| compound | case | method | remark | bond dissociation energy at 0 K [eV] |
|---|---|---|---|---|
| gas-phase dissociation C5Me5H → C5Me5 + H | parent molecule: pentamethylcyclopentadiene | ωB97M-V//ωB97X-D3(BJ) | not checked against measurements | 3.29 |
| gas-phase dissociation InMe2I → InMe2 + I | - | B2GP-PLYP-D3(BJ)//ωB97X-D3(BJ) | not checked against measurements | 3.23 |
| cleavage of the InF(OH)–F bond in gas-phase InF$_2$(OH) | - | CCSD(T)//ωB97X-D3(BJ) | not checked against measurements | 4.53 |
| the gas-phase dissociation Mo(CO)5 → Mo(CO)4 + CO | - | PBE0-D3(BJ)//ωB97X-D3(BJ) | not checked against measurements | 1.69 |
| gas-phase dissociation SnMe3(CH2Ph) → SnMe2(CH2Ph) + CH3 | - | r2SCAN-D4//ωB97X-D3(BJ) | not checked against measurements | 2.62 |
| gas-phase dissociation AlCl2(Me-amd) → AlCl2 + Me-amd | Me-amd: N,N'-dimethylacetamidinato | ωB97M-V//ωB97X-D3(BJ) | not checked against measurements | 5.38 |
| gas-phase dissociation InMe2(CH2tBu) → InMe2 + CH2tBu | - | PBE0-D3(BJ)//ωB97X-D3(BJ) | not checked against measurements | 2.48 |
| gas-phase dissociation CH2SiMe3 → CH3Si(CH2)CH3 + CH3 | parent molecule: trimethylsilylmethyl radical | r2SCAN-D4//ωB97X-D3(BJ) | not checked against measurements | 2.28 |